{"compound": "ThCr2Si2-type LaCo2P2", "space_group": "No. 139", "method": "GGA-PBEsol", "formation energy [eV atom⁻¹]": -1.08}
{"compound": "CaPbSn2O6", "space_group": "No. 123", "method": "GGA-PBEsol", "formation energy [eV atom⁻¹]": -1.83}
{"compound": "Ta2WPtSi4", "space_group": "No. 6", "method": "LDA", "remark": "doubtful: it includes the strain energy of another functional's geometry", "formation energy [eV atom⁻¹]": -0.25}
{"compound": "TlPbI3", "space_group": "No. 221", "method": "GGA-PBEsol", "formation energy [eV atom⁻¹]": -0.63}
{"compound": "AgLiS", "space_group": "No. 62", "method": "GGA-PBEsol", "formation energy [eV atom⁻¹]": -0.62}
{"compound": "NbSi7C8", "space_group": "No. 156", "method": "GGA-PBE", "remark": "doubtful: it includes the strain energy of another functional's geometry", "formation energy [eV atom⁻¹]": -0.13}
{"compound": "K2SBr3I3", "space_group": "No. 160", "method": "GGA-PBEsol", "formation energy [eV atom⁻¹]": -0.86}
{"compound": "Y2ZrNb", "space_group": "No. 25", "method": "GGA-PBEsol", "formation energy [eV atom⁻¹]": 0.24}
{"compound": "Sr2VAs2O9", "space_group": "Cc", "method": "PBE+U", "formation energy [eV atom⁻¹]": -2.51}
{"compound": "AgCu5Al2", "space_group": "Amm2", "method": "GGA-PBEsol", "formation energy [eV atom⁻¹]": -0.16}
{"compound": "HfMoSi2C4", "space_group": "P3m1", "method": "PET-OMat-S (machine-learned potential)", "formation energy [eV atom⁻¹]": 0.06}
{"compound": "LiLaPCl", "space_group": "R3m", "method": "MACE-MPA-0 (machine-learned potential)", "remark": "doubtful: it includes the strain energy of another functional's geometry", "formation energy [eV atom⁻¹]": -1.49}
{"compound": "Sr6CN2Te", "space_group": "No. 123", "method": "GGA-PBEsol", "formation energy [eV atom⁻¹]": -0.40}
{"compound": "Li2TaNbO6", "space_group": "No. 146", "method": "SevenNet-0 (machine-learned potential)", "formation energy [eV atom⁻¹]": -2.63}
{"compound": "NiRu", "space_group": "No. 123", "method": "GGA-PBEsol", "formation energy [eV atom⁻¹]": 0.16}
{"compound": "Sn4SSeTe2", "space_group": "No. 6", "method": "rev-vdW-DF2", "formation energy [eV atom⁻¹]": -0.40}
{"compound": "K4ZnPAs", "space_group": "No. 160", "method": "revPBE+D3(BJ)", "formation energy [eV atom⁻¹]": -0.38}
{"compound": "Hf5VC4", "space_group": "No. 164", "method": "r²SCAN", "remark": "doubtful: it includes the strain energy of another functional's geometry", "formation energy [eV atom⁻¹]": -0.75}
{"compound": "Hf2CuZnSi4", "space_group": "P-4m2", "method": "GGA-PBE", "remark": "doubtful: it includes the strain energy of another functional's geometry", "formation energy [eV atom⁻¹]": -0.44}
{"compound": "Ge2SbGaTe5", "space_group": "No. 156", "method": "r²SCAN+rVV10", "remark": "doubtful: it includes the strain energy of another functional's geometry", "formation energy [eV atom⁻¹]": -0.10}
{"compound": "IrCoAl2", "space_group": "No. 123", "method": "r²SCAN", "remark": "doubtful: it includes the strain energy of another functional's geometry", "formation energy [eV atom⁻¹]": -0.83}
{"compound": "H4CaMgO4", "space_group": "No. 12", "method": "SevenNet-l3i5+D3(BJ) (machine-learned potential)", "formation energy [eV atom⁻¹]": -1.84}
{"compound": "Si2CGe", "space_group": "No. 8", "method": "revPBE+D3(BJ)", "remark": "doubtful: it includes the strain energy of another functional's geometry", "formation energy [eV atom⁻¹]": 0.13}
{"compound": "Sc2GaAl3N6", "space_group": "No. 8", "method": "GGA-PBEsol", "formation energy [eV atom⁻¹]": -1.30}